Calculated properties

When the neutral V_Ca defect in Ca3NTe (Pm-3m) (relative to the pure elements, supercell of 40 atoms) is calculated with r²SCAN-L (remark: doubtful: it includes the strain energy of another functional's geometry), the defect formation energy is -0.37 eV.

When Cd substituting for Zn in Hf4ZnN3 (P63/mmc) (1 in 6) is calculated with SevenNet-l3i5 (machine-learned potential), the substitutional energy is 0.17 eV.